SiO₂ (silica) (I4₁/amd) (under 9 GPa pressure) was studied in PBE+D3(BJ) (remark: doubtful: it includes the strain energy of another functional's geometry), where its enthalpy difference with respect to the P3121 structure equals -10.06 meV atom⁻¹.
Within PBE+D3(BJ), trigonal selenium (P3₂21) (under 1.5 GPa pressure) is found to have an enthalpy difference with respect to the P3121 structure of 0.000 meV atom⁻¹.
AlSbO₄ (aluminum antimonate) (C222₁) (under 1.5 GPa pressure) was studied in WC (remark: doubtful: it includes the strain energy of another functional's geometry), where its enthalpy difference with respect to the P3121 structure equals 24.02 meV atom⁻¹.